Computed values

Q: What does r2SCAN+SOC give for the (010) surface of Sr2Au3Ag in Cm (7.1 Å film)?
A: The computed VBM–CBM gap is 0.00 eV.

Task: estimate the HISS result for a (10-10) film of Hf6Sb2As (about 13 Å thick (on the ordered crystal's own axes)).
Answer: computed VBM–CBM gap 0.00 eV

Q: What does HSE06 hybrid DFT give for the (001) surface of ScPd4As2 in P42/mnm (6.0 Å film)?
A: The computed VBM–CBM gap is 0.00 eV.

Q: What does DFT (PBEsol) give for the (010) TbSeO3Cl surface in Pnma (t_film = 3.5 Å)?
A: The computed VBM–CBM gap is 0.29 eV.

Task: estimate the WC result for the (10-10) surface of CoSnF6 in R-3 (6.0 Å film).
Answer: computed VBM–CBM gap 0.37 eV

Task: estimate the HSE06 hybrid DFT result for B2Al3N5 in Imm2.
Answer: computed VBM–CBM gap 4.34 eV

Q: What does DFT-LDA give for Bi4Te3SeS2 in Cm?
A: The computed VBM–CBM gap is 0.28 eV.

Task: estimate the rev-vdW-DF2 result for W6Si3C2N in P2.
Answer: computed VBM–CBM gap 0.00 eV

Task: estimate the HSE06 hybrid DFT result for SrAs2O6 in P6_3/mcm.
Answer: computed VBM–CBM gap 5.69 eV

Q: What does DFT (PBEsol) give for Mg4Zr4Pd7Pt in Cm?
A: The computed VBM–CBM gap is 0.00 eV.

Task: estimate the HSE03 result for MnCo2In intermetallic in Fm-3m.
Answer: computed VBM–CBM gap 0.00 eV

Q: What does HSE06 hybrid DFT give for rock-salt scandium phosphide?
A: The computed VBM–CBM gap is 0.00 eV.
As measured, it has a band gap of 1.1 eV.